DFT results

free-standing Hf0.5Zr0.5O2 slab (parent phase: tetragonal P42/nmc, orientation: (101), cation layers: 6), hkl in the 3.6 × 3.6 × 5.2 Å setting, alternating-plane Hf/Zr ordering, unpassivated, 2 Sc-substituted Hf sites and 1 O vacancy per 45 Å² cell, dopants in the second cation layer
functional: LDA on r2SCAN+rVV10 geometries
remark: the same calculation in r2SCAN+rVV10 missed its lab check; the doped film is only metastable; the doped film is only metastable with the dopants in the middle; includes a rearrangement of a face with the dopants in the middle
ΔE_seg from the slab center, negative if favorable: -0.513 eV per Sc

a free-standing (001) film of 6 cation layers cut from monoclinic (P21/c) HfO2, 2×1 cell, bare, doped with 2 Sc for Hf and 1 O vacancy per 53 Å² cell, dopants in the outermost cation layer
functional: r2SCAN on r2SCAN+rVV10 geometries
remark: the same calculation in r2SCAN+rVV10 missed its lab check
ΔE_seg from the slab center, negative if favorable: -0.900 eV per Sc

free-standing (001) slab of monoclinic (P21/c) ZrO2 with 6 cation layers, 2×1 cell, bare, 2 Sc_Zr + 1 V_O per 54 Å² cell, dopants in the second cation layer
functional: r2SCAN+rVV10
remark: this method missed its lab check; includes a move of the O vacancy to the surface; the doped film is only metastable with the dopants in the middle; includes a rearrangement of a face with the dopants in the middle
ΔE_seg from the slab center, negative if favorable: -0.318 eV per Sc